Calculated properties

Calculations on DyIn3S6 (I41/amd) (no spin) with r2SCAN meta-GGA (remark: 4f levels left out) yield a computed band gap of 1.18 eV.
Calculations on AgCoF6 (P-1) with r2SCAN+U yield a density of 4.45 g/cm³ and an energy above competing phases of 15 meV/atom.
With r2SCAN+rVV10, we obtain for AcCuCl4 (P4/nbm) a volume of 25.0 Å³ per atom.
Calculations on Cs2PdBr4 (I4/mmm) with r2SCAN meta-GGA yield a density of 3.81 g/cm³, an energy above competing phases of -25 meV/atom and a cohesive energy of 2.93 eV/atom.
Calculations on K2VCl4F2 (C2/m) with r2SCAN+rVV10 yield a largest atomic moment of 0.73 μB, a magnetisation of 0.00 T and a lead of parallel spins over the best other order of -2 meV per magnetic atom.
With r2SCAN meta-GGA, we obtain for Sr2NiIrO6 (P21/c) a computed band gap of 0.58 eV.
Calculations on Ba7Cu3H17 (P63mc) with r2SCAN meta-GGA yield a magnetic moment of 0.00 μB per atom.
Calculations on Rb2PdSe2S4 (P42/m) with DFT (PBEsol) yield a volume of 26.6 Å³ per atom.
Calculations on NaPt3B (P6/mmm) with anisotropic Eliashberg theory in PBEsol yield a superconducting temperature by anisotropic Eliashberg theory of 0.0 K.
Calculations on NaSrBi6 (Fm-3m) with r2SCAN+rVV10 yield a formation energy of -0.31 eV per atom.
Calculations on AuCrS2 (P63/mmc) (transition: Néel) with r2SCAN fit to orders yield a mean-field Néel temperature by the fit to orders of 141 K, a Curie-Weiss temperature by the fit to orders of 79 K, a magnon bandwidth by the fit to orders of 39 meV and a magnon speed by the fit to orders of 5.8 km/s.
Calculations on Hf2VCo5B2 (P4/mbm) with r2SCAN meta-GGA yield a largest atomic moment of 0.90 μB, a magnetisation of 0.35 T, a size of the spin polarisation at Fermi level of 72 % and a lead of parallel spins over the best other order of 13.4 meV per magnetic atom.
With r2SCAN meta-GGA, we obtain for Hg3V2O8 (R-3m) a magnetic moment of 0.00 μB per atom.
With r2SCAN+rVV10, we obtain for GaGe2As (R3m) a magnetic moment of 0.00 μB per atom.
With HSE06 hybrid DFT, we obtain for SrS·2H2O (P4mm) a computed least direct gap of 4.96 eV.
With r2SCAN meta-GGA, we obtain for D022 TaAl3 a bulk modulus of 143 GPa.
Calculations on CsIF (I4/mmm) with HSE06 hybrid DFT yield a computed band gap of 2.79 eV.
Calculations on SrCm2O4 (Cmcm) with r2SCAN meta-GGA yield a formation energy of -3.31 eV per atom.
With r2SCAN+rVV10, we obtain for (HCl)(AsCl4)(Cl2)Cl (P-1) a magnetic moment of 0.00 μB per atom.
Calculations on MoMn3B4 (Pm) with r2SCAN meta-GGA yield a formation energy of -0.45 eV per atom.
Calculations on Na4GeO4 (P-421c) with r2SCAN meta-GGA yield a formation energy of -1.83 eV per atom.
Calculations on NiRe2O6 (P21/c) with r2SCAN meta-GGA yield a density of 9.20 g/cm³, an energy above competing phases of 13 meV/atom, a cohesive energy of 5.67 eV/atom and a states at Fermi level of 0.16 per eV per atom.
With HSE06 hybrid DFT, we obtain for NaSrCrH6 (F-43m) a computed band gap of 4.82 eV.
With r2SCAN meta-GGA, we obtain for UIrPtAlSi (P4/nmm) a magnetic moment of 0.00 μB per atom.
With r2SCAN meta-GGA, we obtain for KIrB (P63/mmc) a shear modulus of 31 GPa and a Young's modulus of 82 GPa.
With r2SCAN+U, we obtain for Cr4Ge2O9 (C2) a volume of 10.8 Å³ per atom.
With r2SCAN meta-GGA, we obtain for KNa2MnH5 (I4/mcm) a magnetic moment of 0.00 μB per atom.
With HSE06 hybrid DFT, we obtain for Li3SbSI4 (P21) a computed least direct gap of 2.90 eV.
Calculations on KBF2(OH)2 (P212121) with r2SCAN+rVV10 yield an energy above competing phases of 18 meV/atom.
With r2SCAN meta-GGA, we obtain for the (1 0 0) surface plane of Y3InB (Pm-3m) a surface energy of 1.00 J/m².
Calculations on GdHf2O5F (Imm2) with r2SCAN meta-GGA yield a magnetic moment of 0.00 μB per atom.
Calculations on KAuS2 (C2/c) with HSEsol yield a magnetic moment of 0.00 μB per atom.